Compound & Symmetry & Functional & Density [g/cm³] & Mean distance to the nearest neighbour [Å] & Lattice constant a [Å] & Lattice constant c [Å] & Mean distance from the Se site to its 4 nearest neighbours [Å] \\
\hline
ordered Mg0.25Cd0.5Zn0.25Se & R3m & DFT (r2SCAN) & 4.908 & 2.550 & 4.218 & 41.54 & 2.589 \\